First-principles data

Within RPBE, ordered C-for-Si substitution (1 per 8 Si sites) in Si in Fd-3m (charge-neutral Si7C cell with P-43m symmetry, sheared on the (111) plane in the [11-2] direction, remaining stresses relaxed to zero) is found to have a shear stress (true) at 1.4% applied shear strain of 0.88 GPa, a shear stress (true) at 3.5% applied shear strain of 2.13 GPa, a shear stress (true) at 7% applied shear strain of 3.91 GPa, a shear stress (true) at 10.5% applied shear strain of 5.25 GPa, a shear stress (true) at 14% applied shear strain of 6.06 GPa and a shear stress (true) at 17.5% applied shear strain of 6.53 GPa.
Within RPBE, AlN in P6_3mc (wurtzite-type, pure shear stress on (0001) along [1-100] added to a fixed isotropic tension of 2 GPa, cell otherwise relaxed, stress and strain taken from the prestressed state) is found to have a shear stress (true) at 1.4% applied shear strain of 1.53 GPa, a shear stress (true) at 3.5% applied shear strain of 3.81 GPa, a shear stress (true) at 7% applied shear strain of 7.43 GPa, a shear stress (true) at 10.5% applied shear strain of 10.7 GPa, a shear stress (true) at 14% applied shear strain of 13.5 GPa and a shear stress (true) at 17.5% applied shear strain of 15.9 GPa.